Simulation summary

Q: What does PBE0-D3(BJ)//ωB97X-D3(BJ) give for the gas-phase dissociative electron attachment e⁻ + AsOF2 → AsF2⁻ + O (remark: not checked against measurements)?
A: The thermochemical threshold energy at 0 K is 2.29 eV.

Task: estimate the ωB97M-V//ωB97X-D3(BJ) result for the gas-phase dissociative electron attachment e⁻ + WCl5(NEtMe) → WCl4(NEtMe) + Cl⁻ (remark: not checked against measurements; far from the other functionals).
Answer: thermochemical threshold energy at 0 K -1.62 eV

Q: What does PBE0-D3(BJ)//ωB97X-D3(BJ) give for the gas-phase ion-pair formation e⁻ + GaH2(NHtBu) → GaH2⁻ + NHtBu⁺ (rearranged) + e⁻ (remark: not checked against measurements)?
A: The thermochemical threshold energy at 0 K is 7.41 eV.

Q: What does PBE0-D3(BJ)//ωB97X-D3(BJ) give for dissociative electron ionisation of an isolated C$_{2}$F$_{5}$Br molecule giving neutral CF$_{3}$CFBr, F⁺ and 2 outgoing electrons (parent molecule: bromopentafluoroethane)?
A: The thermochemical threshold energy at 0 K is 22.20 eV.

Task: estimate the ωB97M-V//ωB97X-D3(BJ) result for the gas-phase dissociative ionization e⁻ + SiMe2(NHMe) → SiMe2 + NHMe⁺ (rearranged) + 2 e⁻ (remark: not checked against measurements).
Answer: thermochemical threshold energy at 0 K 8.97 eV

Q: What does PBE0-D3(BJ)//ωB97X-D3(BJ) give for the gas-phase dissociative ionization e⁻ + Ru(EtCp)Me(CO)2 → Ru(EtCp)Me(CO) + CO⁺ + 2 e⁻ (remark: not checked against measurements)?
A: The thermochemical threshold energy at 0 K is 16.21 eV.

Task: estimate the r2SCAN-D4//ωB97X-D3(BJ) result for the gas-phase dissociative electron attachment e⁻ + AlHMe2 → AlMe2 + H⁻ (remark: not checked against measurements).
Answer: thermochemical threshold energy at 0 K 2.77 eV

Q: What does CCSD(T)//ωB97X-D3(BJ) give for the gas-phase dissociative ionization e⁻ + OsOCl2 → OsOCl⁺ + Cl + 2 e⁻ (remark: not checked against measurements; some of this molecule's thresholds have a large triples correction; includes a large, rough spin-orbit shift; a ground state's spin is unsure)?
A: The thermochemical threshold energy at 0 K is 13.05 eV.

Q: What does B2GP-PLYP-D3(BJ)//ωB97X-D3(BJ) give for the gas-phase dissociative ionization e⁻ + HfCl2(OMe)2 → HfCl2(OMe) + OCH3⁺ (rearranged) + 2 e⁻ (remark: not checked against measurements)?
A: The thermochemical threshold energy at 0 K is 12.52 eV.

Task: estimate the ωB97M-V//ωB97X-D3(BJ) result for dissociative electron ionisation of an isolated ZrFCl$_{3}$ molecule giving neutral ZrFCl$_{2}$, Cl⁺ and 2 outgoing electrons (remark: not checked against measurements).
Answer: thermochemical threshold energy at 0 K 17.90 eV

Q: What does B2GP-PLYP-D3(BJ)//ωB97X-D3(BJ) give for dissociative electron ionisation of an isolated BHF$_{2}$ molecule giving neutral BHF, F⁺ and 2 outgoing electrons (remark: not checked against measurements)?
A: The thermochemical threshold energy at 0 K is 24.72 eV.

Task: estimate the r2SCAN-D4//ωB97X-D3(BJ) result for the gas-phase dissociative electron attachment e⁻ + SeH(tBu) → SeH + tBu⁻ (remark: not checked against measurements).
Answer: thermochemical threshold energy at 0 K 2.52 eV

Task: estimate the PBE0-D3(BJ)//ωB97X-D3(BJ) result for the gas-phase ion-pair formation e⁻ + BCl(PH3) → BCl⁻ + PH3⁺ + e⁻ (remark: not checked against measurements; a ground state's spin is unsure; the neutral has a lower form).
Answer: thermochemical threshold energy at 0 K 9.70 eV

Task: estimate the B2GP-PLYP-D3(BJ)//ωB97X-D3(BJ) result for the gas-phase ion-pair formation e⁻ + NMe2 → NMe⁺ (rearranged) + CH3⁻ + e⁻ (parent molecule: dimethylaminyl radical) (remark: not checked against measurements).
Answer: thermochemical threshold energy at 0 K 10.63 eV

Q: What does B2GP-PLYP-D3(BJ)//ωB97X-D3(BJ) give for the gas-phase dissociative electron attachment e⁻ + HfBr(NMe2)3 → HfBr(NMe2)2⁻ + NMe2 (remark: not checked against measurements)?
A: The thermochemical threshold energy at 0 K is 3.82 eV.

Q: What does r2SCAN-D4//ωB97X-D3(BJ) give for gas-phase dissociative attachment (e + CF$_{3}$OCF=CF$_{2}$ → F + CF$_{2}$OCFCF$_{2}$⁻) (parent molecule: perfluoro(methyl vinyl ether)) (remark: not checked against measurements)?
A: The thermochemical threshold energy at 0 K is 3.34 eV.

Q: What does ωB97M-V//ωB97X-D3(BJ) give for the gas-phase dissociative ionization e⁻ + SiMe2I → SiMe2⁺ + I + 2 e⁻ (remark: not checked against measurements)?
A: The thermochemical threshold energy at 0 K is 9.90 eV.

Task: estimate the B2GP-PLYP-D3(BJ)//ωB97X-D3(BJ) result for the gas-phase dissociative ionization e⁻ + Ni(vtms)(CO)2 → Ni(CO)2 + SiMe3(vinyl)⁺ + 2 e⁻ (vtms: vinyltrimethylsilane) (remark: not checked against measurements).
Answer: thermochemical threshold energy at 0 K 10.90 eV

Task: estimate the B2GP-PLYP-D3(BJ)//ωB97X-D3(BJ) result for the gas-phase dissociative ionization e⁻ + GeCl(NMe2) → GeCl + NMe2⁺ + 2 e⁻ (remark: not checked against measurements; a ground state's spin is unsure; the ion is taken intact, though it has a lower isomer).
Answer: thermochemical threshold energy at 0 K 12.22 eV

Task: estimate the r2SCAN-D4//ωB97X-D3(BJ) result for the gas-phase dissociative ionization e⁻ + VOBr2 → VOBr + Br⁺ + 2 e⁻ (remark: not checked against measurements).
Answer: thermochemical threshold energy at 0 K 15.70 eV

Task: estimate the PBE0-D3(BJ)//ωB97X-D3(BJ) result for the dissociative attachment process e + ZrH$_{2}$Cl → H⁻ + ZrHCl in the gas phase (remark: not checked against measurements; a structure keeps a stray imaginary mode).
Answer: thermochemical threshold energy at 0 K 2.38 eV

Q: What does r2SCAN-D4//ωB97X-D3(BJ) give for the gas-phase dissociative ionization e⁻ + Mn(MeCp)(CO)2 → Mn(MeCp)(CO)⁺ + CO + 2 e⁻ (remark: not checked against measurements; a ground state's spin is unsure)?
A: The thermochemical threshold energy at 0 K is 8.06 eV.

Q: What does CCSD(T)//ωB97X-D3(BJ) give for the gas-phase dissociative electron attachment e⁻ + Si(O)Me → SiO⁻ + CH3 (remark: not checked against measurements)?
A: The thermochemical threshold energy at 0 K is 0.79 eV.

Q: What does PBE0-D3(BJ)//ωB97X-D3(BJ) give for the gas-phase ion-pair formation e⁻ + BMe(OH2) → B(OH2)⁻ (as loosely held pieces) + CH3⁺ + e⁻ (remark: not checked against measurements)?
A: The thermochemical threshold energy at 0 K is 8.30 eV.